First-principles data

Crystal  Space group  Method  Result
monoclinic V₅CrO₁₂  C2, monoclinic  r²SCAN + spin-orbit coupling  orbital moments (spins along [1 0 −3], Cr) -0.029 μB; orbital moments (spins along b, Cr) -0.029 μB
AgRhSe2  R-3m  r2SCAN meta-GGA  electron density of states mass 0.85 m_e; effective density of conduction states at 300 K 2e+19 per cm³; distance to the next conduction band 2.15 eV; hole mass 1.5 m_e; hole density of states mass 4.7 m_e; effective density of valence states at 300 K 2.6e+20 per cm³
orthorhombic In₈Au₂Ir₃  Cmmm, orthorhombic  r2SCAN meta-GGA  interband ε2 (0.5 eV) 54; interband ε2 (0.75 eV) 53; interband ε2 (1 eV) 36; interband ε2 (1.25 eV) 26; interband ε2 (1.5 eV) 22; interband ε2 (2 eV) 14
orthorhombic TiPdO₄  Cmmm, orthorhombic  r2SCAN meta-GGA  states at the Fermi level 0.019 per eV per atom
La4Bi3Se  P2/c  r²SCAN+rVV10  field gradient Vzz (Se) 0.97 ×10²¹ V/m²; field gradient's asymmetry (Se) 0.88
tetragonal IrRuLaSi₂  I4̄m2, tetragonal  r2SCAN meta-GGA  absorption of a small sphere in water (400 to 700 nm) 15 μm²/μm³; absorption of a small sphere in water (700 to 1350 nm) 7.9 μm²/μm³
tetragonal HgCuAgSiSe₄  I4̄, tetragonal  r2SCAN meta-GGA  bulk modulus 60 GPa
orthorhombic Fe₆ZrGe₆  Immm, orthorhombic  r2SCAN meta-GGA  states at the Fermi level per eV per atom of its element (Zr 4d) 0.73; states at the Fermi level per eV per atom of its element (Fe 3d) 0.44; states at the Fermi level per eV per atom of its element (Ge 4s) 0.029; states at the Fermi level per eV per atom of its element (Ge 4p) 0.15